Calculated properties

Calculations on Cu2MoSe4 (I-42m) with HSE06 + spin-orbit coupling yield an undoped conductivity σ divided by scattering time τ at 900 K of 0.00099 ×10¹⁸ per Ω m s.
With HSE06 + spin-orbit coupling, we obtain for holes in Ba₂Cu₂HfSe₅ (C2/m) a thermoelectric power at 900 K and a carrier density of 1e+18 cm⁻³ of 86 μV/K, a thermoelectric power at 900 K and a carrier density of 1e+19 cm⁻³ of 412 μV/K, a thermoelectric power at 900 K and a carrier density of 1e+20 cm⁻³ of 257 μV/K and a thermoelectric power at 900 K and a carrier density of 1e+21 cm⁻³ of 115 μV/K.